{"formula": "TiPd2Au4", "sg": "C2/m, monoclinic", "case": "(100) facet, 4.5 Å thick film", "xc": "DFT (r2SCAN)", "work function [eV]": 4.99}